Simulation summary

Compound  Symmetry  Method  Mean Bader basin volume (Ag) [Å³]  Mean Bader basin volume (In) [Å³]  Mean Bader basin volume (Hf) [Å³]  Mean Bader basin volume (Te) [Å³]
AgInHfTe3  Cmcm  r2SCAN+rVV10  20.3  27.2  15.5  35.3